Computed values

EAM (force field) predicts that the (100) face of TiNi4Cu3 (I4/mmm) (t_film = 7.3 Å) has a surface energy σ of 1.67 J m⁻².
BLYP predicts that lithium incorporated on the sodium sublattice in CsNa2As (Pmmn) (1 in every 16 substituted) has a calculated largest Eg near the Fermi energy of 0.258 eV and a calculated energy of the lowest unoccupied state relative to the highest occupied state of 0.258 eV.